Sn2Hf6As (P-62m, #189); r2SCAN meta-GGA; electrons per atom (filled shells, Hf 5d): 3.1; band centre from the Fermi level (filled shells, Hf 5d): -2.08 eV; electrons per atom (filled shells, Sn 5s): 1.2; band centre from the Fermi level (filled shells, Sn 5s): -8.43 eV; electrons per atom (filled shells, Sn 5p): 3.0; band centre from the Fermi level (filled shells, Sn 5p): -3.20 eV
CuPb2O2Cl2 (I4/mmm, #139); r2SCAN+U+rVV10; electrons per atom (filled shells, O 2p): 5.0; band centre from the valence band top (filled shells, O 2p): -2.38 eV; electrons per atom (filled shells, Cl 3p): 5.5; band centre from the valence band top (filled shells, Cl 3p): -2.25 eV